DFT results

formula  symmetry  functional  remark  near-Fermi-level density of states (DOS, window half-width ≈ 0.4 eV) [states/eV per atom]
Cr3CuN  Pm-3m  r²SCAN  doubtful: the average over energy may be far from the value at the Fermi level itself, and can even change the other way  1.116
orthorhombic Ge6NbTa2  No. 21  PW91  -  0.338